Calculated properties

crystal	case	method	remark	result
InGaZnO₄ (amorphous, low density, 5.53 g/cm³)	O atom (bonded to 2 In and 2 Zn at 1.99 to 2.16 Å), non-defective cell, melt-quench realization 4	HSE06 on r2SCAN geometries	such values missed their lab check; a learned potential made the glass	C_Q(¹⁷O) -1.95 MHz
normal spinel magnesium aluminate	B_O	HSE06	the host's gap may be too narrow	E(2−/3−) - E_VBM 6.77 eV; E_CBM - E(2−/3−) 0.41 eV
(111)-oriented TiN with O on every N site of the next growth layer and H attached to one of every three such O atoms	O atom (bonded to 2 O, and to Ti of the surface) of intact adsorbed O3, surface concentration Γ = 1.08 nm⁻²	r2SCAN ΔSCF on r2SCAN+rVV10 geometries	its lab check passed, but had no case like this; an idealized termination; at best metastable, as a reacted form is lower; a bond of the surface opens	O 1s core-level binding energy relative to E_F (calibrated against one experimental peak) 534.06 eV
HCl adsorption complex on clean Mo(110)	adsorbed without dissociation, 0.89/nm²	rev-vdW-DF2	at best metastable, as a reacted form is lower in r2SCAN+rVV10	shortest Cl-Mo bond length between adsorbate and surface 2.68 Å
electron-impact ion-pair formation from gas-phase SiH₂(CO) giving SiH(CO)⁺ and H⁻	-	PBE0-D3(BJ)//ωB97X-D3(BJ)	not checked against measurements	0 K thermochemical threshold energy 10.62 eV
single ruthenium adatom on the (100) surface of copper with quarter-monolayer carbon coverage	-	r2SCAN+rVV10	the added element's arrangement is assumed	d_min(adatom–C) at the saddle point of the lowest-energy hopping path 1.87 Å; transition-state height above the clean surface's topmost atom, for the lowest-barrier hop 1.35 Å; Bader charge in the transition state (TS) of the easiest hop 0.44 e; adatom local spin magnetic moment, magnitude, by Hirshfeld analysis at the saddle of the minimum-barrier hop 0.62 Bohr magnetons
a-Al₂O₃ with an OH site density of 7.2 sites/nm²	reaction C6H13S* + H2 → HexSH + H* at a full inhibitor layer of hexanethiol (bound by HexSH + OH* → C6H13S* + H2O; 4.5 per nm²), at a gas pressure of 10 Pa, in a 1.11 nm² simulation cell	transition-state theory on optB88-vdW//r2SCAN+rVV10	r2SCAN+rVV10 missed its lab check on layers' densities and losses; an upper limit; one patch of a glass that a learned potential made; the slab has a lower form	log10 of the net turnover frequency in s⁻¹ at 150 °C, neglecting competing reactions -18.4; log10 of the net turnover frequency in s⁻¹ at 250 °C, neglecting competing reactions -14.3; log10 of the net turnover frequency in s⁻¹ at 350 °C, neglecting competing reactions -11.6; log10 of the net turnover frequency in s⁻¹ at 450 °C, neglecting competing reactions -9.6
low-cristobalite SiO₂(101) with 4.9 single silanol groups per square nanometre	reaction O-Ru(C5H5)* + H2O → O-Ru(OH)* + CpH (co-reactant's ligand exchange; following O-H* + RuCp2 → O-Ru(C5H5)* + CpH; the grafted Ru is bonded to one O and one OH of the surface), cell cross-section 1.63 nm² parallel to the surface	HSE06-D3(BJ)//r2SCAN+rVV10	not checked against measurements	adsorption energy prior to reaction, negative for binding -0.95 eV; energy change on going from the separated reactants to the separated products 2.34 eV; E(adsorbed products) − E(separated reactants), before desorption 0.23 eV; E_des (product) 2.11 eV